gaseous Ru(cod)(CO)2, name: dicarbonyl(1,5-cyclooctadiene)ruthenium by ωB97X-D3(BJ) -> zero-point energy correction 5.480 eV
F-covered α-cristobalite SiO$_{2}$(101), 4.9 F per nm², ligand transfer F* + HCl → Cl* + HF, which hands Cl to a top Si atom (originally bonded to 3 O and 1 F), 1.63 nm² cell by ωB97M-V//r2SCAN+rVV10 with a CCSD(T) cluster correction (remark: not checked against measurements) -> reactant adsorption energy before reaction (negative means binding) -0.19 eV, reaction energy from the separated reactants to the separated products 0.55 eV, E(adsorbed products) − E(separated reactants) 0.36 eV, reaction energy of the product desorption step 0.20 eV